Simulation summary

Task: estimate the PBE0-D3(BJ)/SMD//B3LYP-D4 with 12 explicit outer waters result for the aqueous equilibrium [Pb(H2O)6]²⁺ + C6H5N3 ⇌ [Pb(C6H5N3)(H2O)4]²⁺ + 2 H2O (ligand, in any protonation state: benzotriazole) (remark: the same calculation in ωB97M-V/SMD missed its lab check; the method's mean absolute error on like measurements is 2.2 log units).
Answer: decadic logarithm of the complexation constant at 25 °C 0.6

Q: What does LC-ωPBE-D3(BJ)/SMD//B3LYP-D4 with no outer waters give for the reaction [Au(H₂O)₂]⁺ + CH₄N₂S ⇌ [Au(CH₄N₂S)(H₂O)]⁺ + H₂O in aqueous solution (ligand, in any protonation state: thiourea) (remark: the same calculation in ωB97M-V/SMD missed its lab check; the method's mean absolute error on like measurements is 8.8 log units)?
A: The decadic logarithm of the complexation constant at 25 °C is 19.1.

Q: What does PBE0-D3(BJ)/SMD//B3LYP-D4 with no outer waters give for the aqueous equilibrium [Sc(H2O)7]³⁺ + C2H4O7P2⁴⁻ ⇌ [Sc(C2H5O7P2)(OH)(H2O)3]⁻ + 3 H2O (ligand, in any protonation state: 1-hydroxyethane-1,1-diphosphonate) (remark: the same calculation in ωB97M-V/SMD missed its lab check; the method's mean absolute error on like measurements is 8.8 log units)?
A: The decadic logarithm of the complexation constant at 25 °C is 50.3.

Q: What does ωB97M-V/C-PCM//B3LYP-D4 with no outer waters give for [Ga(H₂O)₆]^3+ + CH₃O₃S^- <=> [Ga(CH₃O₃S)(H₂O)₅]^2+ + H₂O (aqueous) (ligand, in any protonation state: methanesulfonate) (remark: the same calculation in ωB97M-V/SMD missed its lab check)?
A: The decadic logarithm of the complexation constant at 25 °C is 11.6.

Task: estimate the r2SCAN-D4/SMD//B3LYP-D4 with no outer waters result for the complexation equilibrium [In(HO₂)₂(H₂O)₅]⁺ + HO₂⁻ ⇄ [In(HO₂)₃(H₂O)₃] + 2 H₂O in water (ligand, in any protonation state: peroxide) (remark: the same calculation in ωB97M-V/SMD missed its lab check; the method's mean absolute error on like measurements is 8.8 log units).
Answer: decadic logarithm of the complexation constant at 25 °C 15.9

Q: What does PBE0-D3(BJ)/SMD//B3LYP-D4 with no outer waters give for aqueous complex formation ([Co(H₂O)₆]^2+ + C₂H₇NO = [Co(C₂H₇NO)(H₂O)₄]^2+ + 2 H₂O) (ligand, in any protonation state: ethanolamine) (remark: the same calculation in ωB97M-V/SMD missed its lab check; the method's mean absolute error on like measurements is 8.8 log units)?
A: The decadic logarithm of the complexation constant at 25 °C is 7.2.

Task: estimate the ωB97M-V/SMD//B3LYP-D4 with no outer waters result for the aqueous equilibrium [In(H2O)6]³⁺ + C2H4O7P2⁴⁻ ⇌ [In(C2H5O7P2)(OH)(H2O)3]⁻ + 2 H2O (ligand, in any protonation state: 1-hydroxyethane-1,1-diphosphonate) (remark: this method missed its lab check; the method's mean absolute error on like measurements is 8.1 log units).
Answer: decadic logarithm of the complexation constant at 25 °C 47.3 and standard Gibbs free energy change for the reaction at 25 °C -270.2 kJ mol⁻¹

Task: estimate the r2SCAN-D4/SMD//B3LYP-D4 with no outer waters result for C₃H₂O₄²⁻ coordination to aqueous [Ag(H₂O)₅]⁺ forming [Ag(C₃H₂O₄)(H₂O)₂]⁻ with loss of 3 H₂O (ligand, in any protonation state: malonate) (remark: the same calculation in ωB97M-V/SMD missed its lab check; the method's mean absolute error on like measurements is 8.8 log units; a structure keeps a stray imaginary mode).
Answer: decadic logarithm of the complexation constant at 25 °C 7.8

Q: What does r2SCAN-D4/SMD//B3LYP-D4 with 12 explicit outer waters give for the aqueous equilibrium [Al(C2O4)2(H2O)2]⁻ + C2O4²⁻ ⇌ [Al(C2O4)3]³⁻ + 2 H2O (ligand, in any protonation state: oxalate) (remark: the same calculation in ωB97M-V/SMD missed its lab check; the method's mean absolute error on like measurements is 1.9 log units)?
A: The decadic logarithm of the complexation constant at 25 °C is 1.5.

Q: What does r2SCAN-D4/SMD//B3LYP-D4 with no outer waters give for the substitution of NH₃ for H₂O in aqueous [Pt(H₂O)₄]²⁺ to form [Pt(NH₃)(H₂O)₃]²⁺ (remark: the same calculation in ωB97M-V/SMD missed its lab check; the method's mean absolute error on like measurements is 8.8 log units)?
A: The decadic logarithm of the complexation constant at 25 °C is 17.3.

Q: What does r2SCAN-D4/SMD//B3LYP-D4 with 12 explicit outer waters give for the formation of [Ni(C₂F₃O₂)(H₂O)₅]⁺ from [Ni(H₂O)₆]²⁺ and C₂F₃O₂⁻ with release of H₂O in aqueous solution (ligand, in any protonation state: trifluoroacetate) (remark: the same calculation in ωB97M-V/SMD missed its lab check; the method's mean absolute error on like measurements is 1.9 log units)?
A: The decadic logarithm of the complexation constant at 25 °C is 3.4.

Task: estimate the r2SCAN-D4/SMD//B3LYP-D4 with no outer waters result for the reaction [Pb(H₂O)₆]²⁺ + H₂PO₄⁻ ⇌ [Pb(H₂PO₄)(H₂O)₄]⁺ + 2 H₂O in aqueous solution (ligand, in any protonation state: phosphate) (remark: the same calculation in ωB97M-V/SMD missed its lab check; the method's mean absolute error on like measurements is 8.8 log units).
Answer: decadic logarithm of the complexation constant at 25 °C 5.7